With WC, we obtain for ZnTe (-1.5% biaxial strain in the (001) plane) a calculated smallest valence-to-conduction band gap at the same k-point of 1.229 eV. In experiments on unstrained ZnTe (F-43m), the band gap is 2.26 eV (bulk). With LDA, we obtain for a sheet of VNbS4 (+1% uniaxial strain along a shortest lattice vector) a calculated bandgap energy of 0.00 eV.